adsorbate-free Si(100) with buckled Si-Si dimers in a p(2×2) arrangement, surface Si atom (bonded to 3 Si, and to O of the adsorbate; 0.4 Å below the adsorbate-free surface's top heavy atom) beside intact adsorbed CO2, coverage 0.85 per nm² by PBEsol ΔSCF on r2SCAN+rVV10 geometries -> silicon 2p3/2 ionisation energy referred to the adsorbate-free surface's vacuum level after calibration against a single measured line 104.77 eV, Si 2p3/2 CLS relative to the substrate component 0.43 eV